CsHf16C12Sb8 [P-3m1]
functional: r2SCAN+rVV10
mean surface energy of the equilibrium shape: 0.54 J/m²
share of the equilibrium shape on its main form of face: 73 %
flatness of the equilibrium shape: 5.91
elongation of the equilibrium shape: 1
sphericity of the equilibrium shape: 0.56
formation energy of a 5 nm particle: -0.788 eV per atom